r²SCAN run on hafnium zirconate (HfZrO₄) (Pc), substitutional Y impurity at the Zr site neighboring an interstitial H atom, C1-symmetric defect in the -2 charge state, polar orthorhombic host with alternating hafnium and zirconium (001) planes finished: length of the H–Hf bond at the defect center in a supercell of 96 lattice sites with single-k-point sampling = 2.009 Å, total spin moment m_spin = 0 Bohr magnetons